DFT results

Task: estimate the DFT (r2SCAN) result for Hf3Co2RhGa3 (P-62m).
Answer: elastic constant (C11) 256 GPa, elastic constant (C12) 106 GPa, elastic constant (C13) 140 GPa, elastic constant (C33) 169 GPa and elastic constant (C44) 99.7 GPa

Task: estimate the DFT (r2SCAN) result for TiVIr2 (Cmcm, orthorhombic).
Answer: elastic constant (C11) 411 GPa, elastic constant (C12) 191 GPa, elastic constant (C13) 182 GPa, elastic constant (C22) 371 GPa, elastic constant (C23) 195 GPa and elastic constant (C33) 361 GPa

Q: What does DFT (r2SCAN) give for La14YAl (P4/mmm, tetragonal)?
A: The elastic constant (C11) is 51.9 GPa, the elastic constant (C12) is 8.1 GPa, the elastic constant (C13) is 20.4 GPa, the elastic constant (C33) is 35.2 GPa, the elastic constant (C44) is 22.0 GPa and the elastic constant (C66) is 10.9 GPa.

Q: What does DFT (r2SCAN) give for YSc3Pd4 (P4/mmm, tetragonal)?
A: The elastic constant (C11) is 164 GPa, the elastic constant (C12) is 88.2 GPa, the elastic constant (C13) is 88.4 GPa, the elastic constant (C33) is 166 GPa, the elastic constant (C44) is 34.4 GPa and the elastic constant (C66) is 36.7 GPa.

Q: What does DFT (r2SCAN) give for chalcopyrite copper thiogallate (I-42d, tetragonal)?
A: The elastic constant (C11) is 117 GPa, the elastic constant (C12) is 68.5 GPa, the elastic constant (C13) is 70.2 GPa, the elastic constant (C33) is 120 GPa, the elastic constant (C44) is 54.4 GPa and the elastic constant (C66) is 54.8 GPa.

Q: What does r2SCAN+U give for thallium jarosite (TlFe3(SO4)2(OH)6)?
A: The elastic constant (C11) is 137 GPa, the elastic constant (C12) is 39.9 GPa, the elastic constant (C13) is 22.2 GPa, the elastic constant (C33) is 56.2 GPa, the elastic constant (C44) is 28.3 GPa and the elastic constant (C14) is 2.2 GPa.

Task: estimate the DFT (r2SCAN) result for TaV2Si6 (C222, orthorhombic).
Answer: elastic constant (C11) 376 GPa, elastic constant (C12) 63.0 GPa, elastic constant (C13) 91.1 GPa, elastic constant (C22) 405 GPa, elastic constant (C23) 77.7 GPa and elastic constant (C33) 468 GPa

Q: What does r2SCAN+rVV10 give for CdS2O3·2H2O (P21/c)?
A: The elastic constant (C44) is 13.6 GPa, the elastic constant (C55) is 8.4 GPa, the elastic constant (C66) is 9.1 GPa, the elastic constant (C15) is -4.2 GPa, the elastic constant (C25) is -0.7 GPa and the elastic constant (C35) is -1.8 GPa.